Calculated properties

LAK on r2SCAN geometries predicts that a Ga atom (bonded to 4 O; 2.97 Å from the defect) at interstitial H (charge +1; as a hydroxyl; nearest metals Ga at 2.4 Å, Zn at 2.5 Å, Zn at 2.7 Å, Zn at 2.8 Å and Ga at 3.0 Å) in a-InGaZnO4 (remark: such values missed their lab check; a learned potential made the glass) has a C_Q (e²qQ/h) of ⁷¹Ga of 13.9 MHz.